First-principles data

Q: What does optB88-vdW on rev-vdW-DF2 geometries give for an ordered monolayer of the aminosilane C15H35NSi (O-H* + R-SiMe2(NMe2) → O-SiMe2R* + HNMe2, R = undecyl) on α-quartz SiO2(0001) with 9.7 geminal silanols per nm² (2.44 molecules per nm², 2 per cell) (remark: this kind of calculation missed its lab check; such changes were mostly too negative)?
A: The work function shift ΔΦ on coating (vacuum-level step, excluding band bending) is -0.66 eV.